Calculated properties

r2SCAN+rVV10 predicts that Sn4Se3S (Pmn21) has a me* of 0.19 m_0.

r2SCAN gives Ga3NiCo2Hf3 (P-62m, no. 189) a mean atoms-in-molecules (AIM) charge on Hf of 1.53 e, a mean atoms-in-molecules (AIM) charge on Co of -1.30 e, a mean atoms-in-molecules (AIM) charge on Ni of -0.91 e and a mean atoms-in-molecules (AIM) charge on Ga of -0.36 e.

r2SCAN+U shifted to the HSE06 gap predicts that MnNiO2F2 (P2/c, no. 13) has a direct optical absorption onset E_onset at 1 μm⁻¹ of 3.58 eV, a calculated absorption onset relative to the band gap of 0.15 eV, a direct optical absorption onset E_onset at 10 μm⁻¹ of 4.10 eV, an absorption coefficient at 589 nm from direct transitions of 0.00 per μm and a limiting efficiency of a 0.5-micrometre-thick solar cell based on the direct absorption spectrum of 0.9 %.

r2SCAN+rVV10 gives Sr6N2Te3 (R-3c, no. 167) an in-plane (ab) hole effective mass of 1.7 m_0 and a mh* along c of 0.41 m_0.

r2SCAN gives Ga2In3Co2Zr4 (P2/m, no. 10) a distance between the nearest cobalt and gallium atoms of 2.58 Å, a distance between the nearest zirconium and cobalt atoms of 2.63 Å, a distance between the nearest cobalt and indium atoms of 2.79 Å and a distance between the nearest indium and gallium atoms of 2.87 Å.

r2SCAN+rVV10 predicts that La3Y2Se6 (R-3m) has a bulk elastic modulus of 43 GPa.

r2SCAN predicts that TaMg2AcN4 (Pmn21, no. 31) has an Ac 6d electron count per atom (filled states) of 1.6, a normalized first moment of the occupied Ac 6d projected density of states about the VBM of -2.41 eV, an Ac 5f electron count per atom (filled states) of 0.5, a normalized first moment of the occupied Ac 5f projected density of states about the VBM of -2.00 eV, a Ta 5d electron count per atom (filled states) of 3.0 and a normalized first moment of the occupied Ta 5d projected density of states about the VBM of -2.79 eV.

r2SCAN gives SrNbO3 (Cmcm) a calculated band gap of 0.00 eV.